HSE06 hybrid DFT gives NiSnGe (space group F-43m) (remark: doubtful: it includes the strain energy of another functional's geometry) a formation energy of -0.1 eV/atom.
DFT (PBEsol) predicts that AlGaN4Sc2 (space group P3m1, No. 156) has a formation energy of -1.4 eV/atom.
DFT (PBEsol) predicts that In5PAs2Sb2 (space group Imm2) has a formation energy of -0.1 eV/atom.
optB88-vdW gives Sr3InO (space group Pm-3m) a formation energy of -1.5 eV/atom.
DFT (PBEsol) gives NaS2Y (space group R-3m, No. 166) a formation energy of -1.9 eV/atom.
MS2 predicts that AuBGeO4 (space group I-4, No. 82) (remark: doubtful: it includes the strain energy of another functional's geometry) has a formation energy of -1.3 eV/atom.
HSE06 hybrid DFT predicts that As2Ga7P3Sb2 (space group R3m, No. 160) has a formation energy of -0.4 eV/atom.
PET-OMAD-S (machine-learned potential) gives Au2BaLaZn2 (space group P-3m1, No. 164) a formation energy of -0.6 eV/atom.
r2SCAN meta-GGA predicts that Bi2O6PbZr (space group R3, No. 146) has a formation energy of -1.9 eV/atom.
DFT-LDA predicts that Mn3MoRu2 (space group P4/mmm, No. 123) (remark: doubtful: it includes the strain energy of another functional's geometry) has a formation energy of 0.3 eV/atom.
mBEEF predicts that AgCaGa2Si (space group Imm2, No. 44) (remark: doubtful: it includes the strain energy of another functional's geometry) has a formation energy of -0.3 eV/atom.
r2SCAN+rVV10 gives HfSe6TiZr (space group P312, No. 149) a formation energy of -1.5 eV/atom.
optB88-vdW predicts that Be3S7SeZn5 (space group P3m1, No. 156) (remark: doubtful: it includes the strain energy of another functional's geometry) has a formation energy of -1.0 eV/atom.
r2SCAN meta-GGA gives Ge2NbTiY2 (space group P-4m2, No. 115) a formation energy of -0.8 eV/atom.
MS-PBEl predicts that CaGa6Pd (space group P4/mmm, No. 123) (remark: doubtful: the cell isn't fully relaxed) has a formation energy of -0.5 eV/atom.
BEEF-vdW predicts that CaAg2O4 (space group I41/a) has a formation energy of -1.0 eV/atom.